First-principles data

compound & symmetry & system & theory & remark & result \\
\hline
MgZrPdZn & F-43m & - & PET-OMat-S (machine-learned potential) & - & longitudinal speed of sound in a polycrystal 4.817 km/s; transverse speed of sound in a polycrystal 2.459 km/s; elastic Debye temperature 315.3 K \\
Ru3Ag2Ni7 & P3m1 & - & PBEsol & - & formation energy 0.18 eV per atom \\
B7As3Sb4 & R3 & - & HSE06 & - & lattice constant a 9.412 Å; lattice constant c 8.718 Å; density 5.866 g/cm³; mean distance to the nearest neighbour 2.130 Å; shortest distance from Sb to its first shell of neighbours 2.214 Å; longest distance from Sb to its first shell of neighbours 2.272 Å \\
In3Al2Sb5 & C2/m & - & r²SCAN & - & volume 26.3 Å³ per atom \\
Zr2Ti4GeAs2 & Amm2 & - & r²SCAN & - & lattice constant a 3.694 Å; lattice constant b 12.30 Å; lattice constant c 7.029 Å; density 6.201 g/cm³; mean distance to the nearest neighbour 2.650 Å; shortest distance from Ti to its first shell of neighbours 2.508 Å \\
Ru2Co5 & R-3m & - & SevenNet-0 (machine-learned potential) & - & shear modulus (Hill average) 65.31 GPa; Young's modulus (Hill average) 181.8 GPa; elastic constant C11 428.1 GPa; elastic constant C12 291.6 GPa; elastic constant C13 160.5 GPa; elastic constant C33 460.7 GPa \\
MnFe4Ni3 & C2 & - & r²SCAN & - & lattice constant a 5.208 Å; lattice constant b 10.38 Å; lattice constant c 4.303 Å; density 8.047 g/cm³; mean distance to the nearest neighbour 2.483 Å; β of the conventional cell 126.3 ° \\
NbMoAlC & P-3m1 & - & r²SCAN & - & formation energy -0.42 eV per atom \\
Mg2HfGa & P4/mmm & - & MACE-MPA-0 (machine-learned potential) & without LO-TO splitting & highest zone-center phonon frequency 273 cm⁻¹ \\
ScZr2Au3Al3 & Amm2 & - & PET-MAD-S 1.6 (machine-learned potential) & without LO-TO splitting & highest zone-center phonon frequency 318 cm⁻¹ \\
cubic SrTiO3 & Pm-3m & - & PBEsol & - & energy relative to the P4mm structure 0.09 meV/atom \\
hcp copper & P6_3/mmc & ε_biax = +3% in the (0001) plane & ADP (force field) & - & lowest optical phonon at the zone centre (negative if imaginary) 122.1 cm⁻¹ \\
A15 Cr3Ir & - & P = 15 GPa & rMS-RPBEl & - & density of states within about 0.2 eV of the Fermi level 1.333 states/eV per atom \\
In3AsS3 & Cm & ε_biax = -1.5% in the (010) plane & PBEsol & - & energy relative to the unstrained cell 2.929 meV/atom; mean in-plane stress, positive in tension -0.917 GPa \\
Mn3TeO6 & R-3 & - & TASK & - & net magnetic moment 1.50 μB per atom \\
CsYHgSe3 & Cmcm & +1.5% uniaxial strain along [010], other dimensions held & HSE06 & - & mean distance to the nearest neighbour 2.860 Å; shortest distance from Cs to its first shell of neighbours 3.729 Å; longest distance from Cs to its first shell of neighbours 4.275 Å \\